DFT results

Crystal & Symmetry & System & Functional & Remark & Result \\
\hline
Ir4CuGa3 & I4/mmm & (100) surface, 6.4 Å film & HSE06 & - & mean density of states in a window of roughly ±0.2 eV centred on E$_F$ 0.325 states/eV per atom \\
Ni8In & I4/mmm & (100) surface, 7.6 Å film & BEEF-vdW & - & mean density of states in a window of roughly ±0.2 eV centred on E$_F$ 1.644 states/eV per atom; near-E$_F$ spin polarization -77.62 %; max. atomic spin moment m$_s$ 0.708 Bohr magnetons \\
PtTe(101) slab & No. 131 & 3.4 Å thick & HISS & doubtful & mean density of states in a window of roughly ±0.2 eV centred on E$_F$ 0.224 states/eV per atom \\
HfTiN(11-20) slab & No. 156 & 15.5 Å thick & SOGGA & - & mean density of states in a window of roughly ±0.2 eV centred on E$_F$ 0.839 states/eV per atom \\
PdAuSb2 & P-3m1 & (10-10) surface, 11.1 Å film & r2SCAN & doubtful & mean density of states in a window of roughly ±0.2 eV centred on E$_F$ 0.441 states/eV per atom \\
W$_6$Fe$_7$(10-11) slab & No. 166 & 4.0 Å thick & PBEsol & - & mean density of states in a window of roughly ±0.2 eV centred on E$_F$ 1.232 states/eV per atom; near-E$_F$ spin polarization -5.44 %; max. atomic spin moment m$_s$ 2.353 Bohr magnetons \\
MgSc4AgZn2 & R-3m & - & HSE06 & - & mean density of states in a window of roughly ±0.2 eV centred on E$_F$ 0.550 states/eV per atom \\
WMoC & No. 164 & - & PBEsol & - & mean density of states in a window of roughly ±0.2 eV centred on E$_F$ 0.478 states/eV per atom; Voigt–Reuss–Hill shear modulus 155.7 GPa; Young's modulus E in the Hill approximation 399.9 GPa; elastic tensor component C$_{11}$ 522.0 GPa; elastic tensor component C$_{12}$ 158.2 GPa; elastic tensor component C$_{13}$ 226.1 GPa \\
TaWC$_2$ & - & (11-20)-oriented slab, thickness ≈ 7 Å, Mo substituted for the outermost Ta & PBEsol & - & mean density of states in a window of roughly ±0.2 eV centred on E$_F$ 0.594 states/eV per atom \\
YPt$_2$Cu(100) slab & No. 139 & 10.2 Å thick & HSE03 & doubtful & mean density of states in a window of roughly ±0.2 eV centred on E$_F$ 0.363 states/eV per atom \\
Hf$_3$NiGe$_2$(001) slab & No. 62 & 10.2 Å thick & PBEsol & - & mean density of states in a window of roughly ±0.2 eV centred on E$_F$ 0.681 states/eV per atom \\
TaRh & - & (001)-oriented slab, film thickness ca. 11 Å, {0001} surface in the underlying hexagonal setting, Cu substitution at the outermost Rh positions & LDA & doubtful: the cells may differ in a second way, such as a distortion that only some of them made, so their differences needn't come from the stated change & mean density of states in a window of roughly ±0.2 eV centred on E$_F$ 0.998 states/eV per atom \\
C14 Laves phase TiCr$_2$(10-10) slab & - & 12.5 Å thick & vdW-DF2 & - & mean density of states in a window of roughly ±0.2 eV centred on E$_F$ 1.118 states/eV per atom \\
ZrRu$_2$Si$_2$ & - & (100)-oriented slab, thickness ≈ 8 Å, indices referred to the ordered cell, Ni substituted for the outermost Ru & PBEsol & - & mean density of states in a window of roughly ±0.2 eV centred on E$_F$ 0.751 states/eV per atom; near-E$_F$ spin polarization 3.75 %; max. atomic spin moment m$_s$ 0.134 Bohr magnetons \\
Fe$_3$As(111) slab & No. 221 & 8.3 Å thick & HSE06 & - & mean density of states in a window of roughly ±0.2 eV centred on E$_F$ 0.254 states/eV per atom; near-E$_F$ spin polarization -21.94 %; max. atomic spin moment m$_s$ 3.071 Bohr magnetons \\
NiAu$_2$ & - & (001)-oriented slab, thickness ≈ 13 Å, Ag substituted for the outermost Au & HSE06 & - & mean density of states in a window of roughly ±0.2 eV centred on E$_F$ 0.270 states/eV per atom; near-E$_F$ spin polarization -2.05 %; max. atomic spin moment m$_s$ 1.008 Bohr magnetons \\
SnHgS$_2$ & No. 2 & - & PBEsol & - & mean density of states in a window of roughly ±0.2 eV centred on E$_F$ 0.349 states/eV per atom; Voigt–Reuss–Hill shear modulus 17.37 GPa; Young's modulus E in the Hill approximation 45.78 GPa; Poisson's ratio (Hill) 0.318; polycrystalline longitudinal sound velocity 3.075 km/s; aggregate shear-wave velocity V$_S$ 1.590 km/s \\
Pt$_2$ZnGe$_2$(10-10) slab & No. 164 & 11.2 Å thick & PBEsol & doubtful & mean density of states in a window of roughly ±0.2 eV centred on E$_F$ 0.378 states/eV per atom \\
In$_3$SnBi & No. 11 & - & r2SCAN & doubtful & mean density of states in a window of roughly ±0.2 eV centred on E$_F$ 0.280 states/eV per atom \\
ZrCuGeAs & P4/nmm & (100) surface, 3.7 Å film & LDA & - & mean density of states in a window of roughly ±0.2 eV centred on E$_F$ 0.462 states/eV per atom \\
Zr$_3$Co$_2$Cu$_3$(10-10) slab & No. 189 & 5.7 Å thick & LDA & - & mean density of states in a window of roughly ±0.2 eV centred on E$_F$ 0.911 states/eV per atom \\
Pd4AgO8 & C2/m & (110) surface, 10.4 Å film & HSE06 & - & mean density of states in a window of roughly ±0.2 eV centred on E$_F$ 0.425 states/eV per atom \\
WZnAl$_2$(100) slab & No. 119 & 3.7 Å thick & HSEsol & - & mean density of states in a window of roughly ±0.2 eV centred on E$_F$ 0.368 states/eV per atom \\
PdAuIn4 & P4/mmm & (101) surface, 14.9 Å film & r2SCAN+D3(BJ)-ATM & - & mean density of states in a window of roughly ±0.2 eV centred on E$_F$ 0.410 states/eV per atom \\